DFT results

Mn7CuSi13 [Cc], gap: own, wavelength: 2000, thickness: 500
functional: r²SCAN with independent particles and r²SCAN's gap, at 2000 nm
refractive index at 2000 nm, if that lies below the direct gap: 5.42
birefringence at 2000 nm, if that lies below the direct gap: 0.385

orthorhombic TmRhO<sub>3</sub> [Pnma]
functional: r2SCAN
volume: 11.0 Å³/atom

monoclinic Sn<sub>2</sub>(SO<sub>4</sub>)F<sub>2</sub> [P2]
functional: the Bethe-Salpeter equation (on r²SCAN's bands)
binding energy of the lowest singlet exciton by the Bethe-Salpeter equation: 0.589 eV
height of the first bright exciton above the lowest singlet: 0.000 meV
separation of the lowest singlet from the first that isn't dark: 0.000 meV
total oscillator strength of the first bright exciton: 3.48 per nm³
best-polarised oscillator strength of the first bright exciton: 10.5 per nm³
height of the lowest singlet exciton above the lowest triplet: 669.5 meV

rhombohedral RbNa<sub>3</sub>TiS<sub>4</sub> [R3m]
functional: the Bethe-Salpeter equation (on r²SCAN's bands)
binding energy of the lowest singlet exciton by the Bethe-Salpeter equation: 2.123 eV
height of the first bright exciton above the lowest singlet: 184 meV
total oscillator strength of the first bright exciton: 0.16 per nm³
best-polarised oscillator strength of the first bright exciton: 0.5 per nm³
height of the lowest singlet exciton above the lowest triplet: 211.8 meV

hexagonal ThPtGa [P-62m]
functional: PBEsol
formation energy: -1.05 eV/atom

triclinic Na<sub>7</sub>CdBC<sub>57</sub> [P1]
functional: PBEsol
volume: 11.3 Å³/atom

rhombohedral Cs<sub>4</sub>HgP<sub>2</sub> [R-3m]
functional: r2SCAN
magnetic moment: 0.00 μB/atom

orthorhombic Li<sub>3</sub>GaSiO<sub>5</sub> [Pna2<sub>1</sub>]
functional: r²SCAN, at 0 K, by one route
spontaneous polarisation: 86.9 μC/cm²

L12 La3In [Pm-3m]
functional: PBE
density: 6.75 g/cm³
energy above competing phases: -25 meV/atom
cohesive energy: 4.06 eV/atom
states at Fermi level: 1.71 per eV per atom

orthorhombic LaO(OH) (lanthanum oxyhydroxide) [Pmn2<sub>1</sub>]
functional: r2SCAN
largest longitudinal piezoelectric stress coefficient: 0.46 C/m²
largest longitudinal piezoelectric strain coefficient: 5.3 pC/N
largest longitudinal piezoelectric voltage coefficient: 35.7 mV m/N
largest piezoelectric shear coefficient: 13.5 pC/N
hydrostatic piezoelectric coefficient: 3.2 pC/N
largest coupling of a longitudinal thickness vibration: 0.9 %

rhombohedral Li<sub>2</sub>IrPt [R-3m]
functional: r²SCAN+rVV10
spin polarisation of the current, negative for the minority spin: 0.0 %
root-mean-square Fermi velocity: 7.17 10⁵ m/s
lowest plasma frequency of any direction: 1.12 eV
resistivity times mean free path: 9.3 10⁻¹⁶ Ω m²
resistivity times mean free path, along the best axis: 6.3 10⁻¹⁶ Ω m²
resistivity times mean free path, along the worst axis: 200.2 10⁻¹⁶ Ω m²

Ta6NbAl [Pmn21]
functional: r²SCAN, from the Fermi surface
mean plasma frequency: 2.60 eV

Mg2ScNbO6 [R3]
functional: r²SCAN+rVV10
density: 4.29 g/cm³
cohesive energy: 6.41 eV/atom

Dion–Jacobson rubidium calcium tantalate
functional: r2SCAN
formation energy: -3.14 eV/atom

Rb4Na2Zn2O5 [C2/m]
functional: r²SCAN+rVV10
theoretical band gap: 1.93 eV

rhombohedral Pb<sub>4</sub>Ta<sub>5</sub>Te<sub>2</sub>Se<sub>8</sub> [R3m]
functional: r²SCAN+rVV10
remark: the magnetic order is undecided
magnetic moment: 0.00 μB/atom